Calculated properties

Calculations on one added water molecule (whole or as two hydroxyls) in amorphous InGaZnO4 of low density (4.75 g/cm³) (at a site beside a void where it rests at charge 0 as two hydroxyls, with O bonded to Zn at 2.01 Å, In at 2.29 Å, In at 2.30 Å, and O bonded to Ga at 1.91 Å, In at 2.35 Å) with DD-PBE0 (remark: a learned potential made the glass; not checked against measurements, and a related check on crystals missed; one site in one model) yield a dissociation energy ΔE_diss (intact molecule → two hydroxyls) of -0.58 eV.